Simulation summary

| Crystal | Symmetry | Theory | Result | experimental value |
|---|---|---|---|---|
| orthorhombic KHgCl3 | Pnma | r²SCAN+rVV10 | ρ 4.42 g cm⁻³; signed distance to the hull of all other phases (positive above) -18 meV per atom; cohesive energy (E_coh) 2.58 eV atom⁻¹ | - |
| tetragonal Ra3TiS5 | I4/mcm | r²SCAN+rVV10 | ρ 5.59 g cm⁻³; signed distance to the hull of all other phases (positive above) -14 meV per atom; cohesive energy (E_coh) 4.97 eV atom⁻¹ | - |
| monoclinic CoFeO(AsO4) | C2/c | PBE+U | ρ 4.54 g cm⁻³ | - |
| cubic Cr2Te3 | Ia-3 | DFT-r2SCAN | ρ 6.12 g cm⁻³; signed distance to the hull of all other phases (positive above) 81 meV per atom; cohesive energy (E_coh) 3.13 eV atom⁻¹; DOS at the Fermi level 0.21 per eV per atom | Cr2Te3 (P-31c): density 7 g/cm³ |
| tetragonal URuAs2 | P4/nmm | DFT-r2SCAN | ρ 10.52 g cm⁻³; signed distance to the hull of all other phases (positive above) 58 meV per atom; cohesive energy (E_coh) 5.12 eV atom⁻¹; DOS at the Fermi level 0.67 per eV per atom | - |
| orthorhombic WTe2O7 | Pmn21 | r²SCAN+D4 | ρ 5.82 g cm⁻³; signed distance to the hull of all other phases (positive above) 66 meV per atom | - |
| cubic Cs2AgScCl6 | Fm-3m | DFT-PBE | ρ 3.52 g cm⁻³; signed distance to the hull of all other phases (positive above) 0 meV per atom; cohesive energy (E_coh) 3.50 eV atom⁻¹ | - |
| SrMoO4 | I222 | DFT-r2SCAN | ρ 4.57 g cm⁻³; cohesive energy (E_coh) 5.87 eV atom⁻¹ | SrMoO4 (I41/a): density 4.662 g/cm³ (298 K) |
| triclinic Hg5Ga2Br8 | P-1 | r²SCAN+rVV10 | ρ 6.58 g cm⁻³; signed distance to the hull of all other phases (positive above) 0 meV per atom; cohesive energy (E_coh) 2.08 eV atom⁻¹ | - |
| trigonal Na2CaAl6 | P-3m1 | DFT-r2SCAN | ρ 2.20 g cm⁻³; cohesive energy (E_coh) 2.96 eV atom⁻¹; DOS at the Fermi level 0.547 per eV per atom | - |
| cubic BaHg2In | Fm-3m | DFT-r2SCAN | ρ 9.23 g cm⁻³; signed distance to the hull of all other phases (positive above) 42 meV per atom; cohesive energy (E_coh) 1.83 eV atom⁻¹; DOS at the Fermi level 0.50 per eV per atom | - |
| tetragonal Ti2VRh3As3 | I-4m2 | DFT-r2SCAN | ρ 7.57 g cm⁻³; cohesive energy (E_coh) 5.17 eV atom⁻¹; DOS at the Fermi level 0.208 per eV per atom | - |